Crystal & System & Functional & Maximum restoring force on SiH3 [eV/Å] & Outward z-displacement of SiH3 at the point of maximum force [Å] & Emission angle θ with respect to the surface normal as the SiH3 comes clear [°] & E∥ of SiH3 as it clears the surface [eV] & Internal kinetic energy of SiH3 at the moment of escape [eV] & Instantaneous kinetic energy of the substrate atoms as the SiH3 breaks clear [eV] \\
\hline
surface formed when 13.5 H atoms per nm² are added to clean Si(100) with p(2×2) dimer buckling & recoil ejection of SiH3 from the surface, kick along the outward normal to the group SiH3 as a whole, which has 1 Si-Si bond to the surface and whose Si lies 0.90 Å below the highest atom, 1.18 nm² cell at 0 K, one trajectory after a recoil of 3.858 eV & r²SCAN molecular dynamics & 2.11 & 0.68 & 19 & 0.03 & 0.00 & 0.20 \\